{"formula": "InGaAlN₃", "sg": "Imm2", "case": "neutral indium vacancy defect, 30-site supercell, all Δμ = 0 relative to the elemental phases", "xc": "GGA-PBEsol", "defect formation enthalpy ΔHf [eV]": 5.85}